Calculated properties

When tetragonal Be₄CsSbAs₂ (P4/mmm, tetragonal) is calculated with hybrid DFT (HSE06), the computed minimum direct band gap is 1.19 eV.
We ran hybrid DFT (HSE06) on orthorhombic Bi₂CaTe₄ (Pnma, orthorhombic) and found that its computed minimum direct band gap is 1.40 eV.
When monoclinic PtMnK₄S₄ (C2/c, monoclinic) is calculated with DFT (r2SCAN), the computed minimum direct band gap is 1.92 eV.
We ran DFT (r2SCAN) on orthorhombic BaLiI₃ (Cmcm, orthorhombic) and found that its computed minimum direct band gap is 3.89 eV.
When monoclinic CrNaF₄ (P2₁/c, monoclinic) is calculated with hybrid DFT (HSE06), the computed minimum direct band gap is 5.08 eV.
When trigonal Au₃RbSe₂ (P3̄m1, trigonal) is calculated with r²SCANh, the computed minimum direct band gap is 2.84 eV and the D_calc is 7.67 g/cm^3.
When trigonal Au₃KTe₂ (P3̄m1, trigonal) is calculated with hybrid DFT (HSE06), the computed minimum direct band gap is 2.11 eV.
We ran hybrid DFT (HSE06) on cubic Pb₂LiNaF₆ (Fm3̄m, cubic) and found that its computed minimum direct band gap is 5.15 eV.
We ran hybrid DFT (HSE06) on BiOF (C2/m) and found that its computed minimum direct band gap is 4.73 eV, its D_calc is 7.77 g/cm^3 and its E_compound − E_competing phases is 14 meV per atom. Measurements on BiOF (matlockite (PbFCl) type, P4/nmm) find a band gap of 3.6 eV. Measurements on BiOF (zavaritskite, P4/nmm) find a density of 9.21 g/cm³ (calculated from X-ray cell).
When orthorhombic ZrBaF₆ (Cmme, orthorhombic) is calculated with r²SCAN+rVV10, the computed minimum direct band gap is 7.15 eV.
We ran DFT (PBE) on SrCu2SiSe4 (Ama2) and found that its computed minimum direct band gap is 1.29 eV.
When tetragonal BiPbF₅ (P4/nmm, tetragonal) is calculated with hybrid DFT (HSE06), the computed minimum direct band gap is 6.50 eV.